{"formula": "LiNbO3-type MgTiO3", "sg": "R3c", "case": "P substituting for Mg, 1 in 8", "xc": "DFT (PBEsol)", "remark": "doubtful", "calculated largest energy gap near the Fermi level [eV]": 1.619, "experiment": "undoped MgTiO3 (geikielite, R-3): band gap = 3.7 eV"}
{"formula": "Ni6In2N", "sg": "Fm-3m", "case": "(111) surface, 4.3 Å film", "xc": "r2SCAN meta-GGA", "N(E) within ~0.2 eV of EF [states/eV per atom]": 0.893}
{"formula": "Fe13Ge3", "sg": "Pm-3m", "case": "Au substitutional on Ge (AuGe), 1 in every 6 substituted", "xc": "r2SCAN meta-GGA", "cell parameter a [angstrom]": 5.804, "average distance from the dopant site to its 8 nearest neighbors [angstrom]": 2.581, "relative change in volume per atom [%]": 1.972}
{"formula": "SnGe12Si", "sg": "R3m", "xc": "HSE06 hybrid DFT", "calculated energy separation between the highest filled and lowest empty states [eV]": 0.165}
{"formula": "AgCdHgAlS4", "sg": "Ama2", "xc": "HSE06 hybrid DFT", "formation energy per atom [eV atom⁻¹]": -0.62}
{"formula": "GaAlAs2", "sg": "P-3m1", "case": "Si substitutional on Ga (SiGa), 1 in every 9 substituted", "xc": "optPBE-vdW", "remark": "doubtful: it includes the strain energy of another functional's geometry", "substitution energy E_sub [eV]": 0.52}
{"formula": "Rb2CdF2Cl2", "case": "(100)-oriented slab, slab thickness of about 9 Å, surface indexed in the ordered cell", "xc": "HSE06 hybrid DFT", "calculated lowest direct band-gap energy E_dir [eV]": 5.423}
{"formula": "SrRhGe2Si", "sg": "I4mm", "case": "neutral Sr vacancy (VSr), 45-site supercell, all Δμ = 0 relative to the elemental phases", "xc": "DFT (PBEsol)", "defect formation energy [eV]": 3.91}